First-principles data

| formula | symmetry | functional | remark | enthalpy of mixing ΔH_mix from the I41md end members TiPtO₄ and TiPtS₄ [meV atom⁻¹] |
|---|---|---|---|---|
| Pt₂Ti₂S₅O₃ | Cm, #8 | GGA-PBEsol | doubtful: the cell and its end members may not have kept one structure | -33.86 |